r²SCAN predicts that CoPW (space group Pnma) has a V/N of 11.9 A^3/atom.
HSE06 gives Al₈BFO₂₇V₇ (space group P1) a V/N of 11.3 A^3/atom.